Calculated properties

Compound	Case	Functional	Shortest bond from adsorbate O to surface Ru [Å]
SiMe3(OH) adsorbed on bare Ru(0001)	coverage 0.99 per nm², intact	rev-vdW-DF2	2.23